When SnGeSi4O12 (C2) (at 4 GPa) is calculated with HSE06@PBE, the computed Eg^dir is 5.854 eV.
We ran revPBE on KLaRuO4 (I4mm) (+4.5% biaxial strain in the (001) plane) and found that its computed bandgap is 0.00 eV.
When a two-dimensional crystal of HfTiS4 is calculated with DFT (r2SCAN), the ionization potential (IP) is 6.44 eV.
When Al3PAs2 (I-4m2) is calculated with SevenNet-l3i5 (machine-learned potential), the compression modulus is 75 GPa.